{"formula": "GeSi3", "sg": "P1", "case": "neutral Si vacancy (site 7 of 9), 24-atom cell", "xc": "GGA-PBEsol", "mean radial shift ⟨Δr⟩ of the defect's first neighbours (negative if inward) [angstrom]": -0.143, "maximum displacement of a host atom from its unrelaxed position [angstrom]": 0.335}
{"formula": "ordered In0.5Ga0.5Se", "sg": "Pm, no. 6", "xc": "PET-OMat-S+D3(BJ) (machine-learned potential)", "remark": "without LO-TO splitting", "highest optical phonon frequency at Γ [1/cm]": 279}
{"formula": "LaMn2Li3", "sg": "P6/mmm, no. 191", "case": "yttrium replacing lanthanum, 1 out of 6", "xc": "GGA-PBEsol", "electronic DOS in a window of about ±0.4 eV centered on the Fermi energy [states/eV per atom]": 0.817, "spin polarization ratio near the Fermi energy [%]": 0.98, "net spin magnetisation per cell [μB]": 0.151, "maximum local spin moment [μB]": 3.355}
{"formula": "ZrSi2", "sg": "Cmcm", "case": "Zn substituting for Si (next to 4 Si and 4 Zr), under +1.2% of biaxial strain in the (001) plane, 1 in 20", "xc": "GGA-PBE", "electronic DOS in a window of about ±0.4 eV centered on the Fermi energy [states/eV per atom]": 0.230}
{"formula": "WGeSi", "sg": "C2/m", "case": "(001) surface, 6.1 Å film", "xc": "GGA-PBE", "work function [eV]": 4.8}
{"formula": "Si3Ge2Sn", "sg": "P3m1", "case": "(11-20) surface, 4.0 Å film, hydrogen-capped", "xc": "DFT-LDA", "remark": "doubtful: it includes the strain energy of another functional's geometry", "excess energy per unit surface area vs. the bulk and free H2 molecules [J/m^2]": 0.070}
{"formula": "Sr2SbVO6", "sg": "Amm2, no. 38", "xc": "PET-OMat-S (machine-learned potential)", "ΘD (elastic) [K]": 349.8}
{"formula": "ordered Ni2Ge0.25Si0.75", "sg": "Pm, no. 6", "case": "gold replacing nickel (site 7 of 8), doped with 6.25% gold", "xc": "GGA-PBE", "cell parameter a [angstrom]": 5.106, "b [angstrom]": 3.804, "lattice constant c [angstrom]": 7.209, "mean dopant-site bond length (CN = 13) [angstrom]": 2.679, "lattice volume change on a per-atom basis [%]": 3.216}
{"formula": "In8AsPSb6", "sg": "Imm2, no. 44", "xc": "WC", "formation energy from the elements [eV per atom]": -0.1}
{"formula": "beta-tin-type InSb", "sg": "I-4m2", "case": "(100) surface, 17.9 Å film", "xc": "GGA-PBE", "E_surf [J/m^2]": 0.3}
{"formula": "Al2Cl5F", "case": "isolated sheet", "xc": "PW91", "remark": "doubtful: the cell and its end members may not have kept one structure", "mixing enthalpy ΔH_mix with respect to AlCl3 and AlF3 in the same 2D structure [meV/atom]": 17.66}
{"formula": "spinel CuTiCrS4", "sg": "Imma, no. 74", "xc": "SevenNet-0 (machine-learned potential)", "formation energy from the elements [eV per atom]": -0.9}
{"formula": "TiSiC2", "sg": "P3m1, no. 156", "case": "neutral carbon vacancy defect (site 1 of 8), supercell of 48 atoms", "xc": "LAK", "theoretical largest eigenvalue gap in the neighborhood of the Fermi level [eV]": 0.273, "theoretical HOMO-LUMO gap [eV]": 0.000}
{"formula": "AlAs (aluminum arsenide)", "case": "(110) face, d_slab = 14.1 Å", "xc": "r2SCAN+D3(BJ)", "E_vac − E_VBM [eV]": 5.6, "experiment": "AlAs (F-43m): ionisation energy 6 eV"}
{"formula": "MgZrSb2", "sg": "R-3m, no. 166", "case": "sulfur replacing antimony, 1 out of 14", "xc": "GGA-PBEsol", "cell parameter a [angstrom]": 3.994, "lattice constant c [angstrom]": 21.22, "mean dopant-site bond length (CN = 6) [angstrom]": 2.730, "lattice volume change on a per-atom basis [%]": -2.275}
{"formula": "ordered Sn0.125Ge0.625Si0.25", "sg": "P3m1, no. 156", "case": "neutral germanium vacancy defect (site 4 of 5), 32-atom simulation cell, with respect to the elemental phases", "xc": "SevenNet-l3i5 (machine-learned potential)", "defect formation enthalpy ΔHf [eV]": 1.4}
{"formula": "Te", "case": "(0001) film, about 8 Å thick, with Se for the outermost Te", "xc": "r2SCAN+D3(BJ)", "work function [eV]": 5.2}
{"formula": "chalcopyrite cadmium tin arsenide(110)", "case": "d_slab = 8.6 Å", "xc": "GGA-PBE", "remark": "doubtful: it includes the strain energy of another functional's geometry", "E_surf [J/m^2]": 0.4}
{"formula": "Sr2ZrTiO6", "sg": "I4/m", "case": "(100) surface, 11.4 Å film", "xc": "GGA-PBE", "electron affinity [eV]": 3.1}
{"formula": "Pb4SnSe5(110)", "sg": "I4/mmm, no. 139", "case": "d_slab = 12.1 Å", "xc": "GGA-PBEsol", "E_vac − E_VBM [eV]": 4.3}
{"formula": "TaSiC2", "sg": "P63mc, no. 186", "case": "phosphorus replacing carbon (next to 3 Si and 1 Ta), 1 out of 16", "xc": "GGA-PBEsol", "electronic DOS in a window of about ±0.4 eV centered on the Fermi energy [states/eV per atom]": 0.338}
{"formula": "AgGaSeTe", "sg": "Cc, no. 9", "xc": "HSE06@PBE", "theoretical bandgap [eV]": 1.1}
{"formula": "ScAlO3 (scandium aluminate)", "sg": "R3c, no. 161", "xc": "GGA-PBE", "theoretical bandgap [eV]": 4.8}
{"formula": "ZnWO4 (zinc tungstate)", "sg": "C2/c, no. 15", "case": "isolated sheet, 1 layer thick", "xc": "HSE06@PBE", "theoretical smallest direct gap [eV]": 5.509}